α-cristobalite SiO<sub>2</sub>(101) with a surface Cl concentration of 4.9 × 10¹⁴ atoms/cm², etch step (*O)2SiCl2 + HF(g) → (*O)SiCl2F + *OH (HF breaking the Si-O back bond; once the site has reacted with 1 HCl), supercell cross-section 1.63 nm² by HSE06-D3(BJ)//r²SCAN+rVV10 with a ωB97M-V cluster correction (remark: r2SCAN+rVV10 missed its lab check on barriers) -> activation energy E<sub>a</sub> with respect to the adsorbed reactant state 1.39 eV, transition state energy E<sub>TS</sub> referenced to the free reactants 1.21 eV, backward activation energy E<sub>a</sub>,b 0.93 eV, ΔE‡_overall (maximum of E<sub>j</sub> − E<sub>i</sub> with state j after state i) 1.39 eV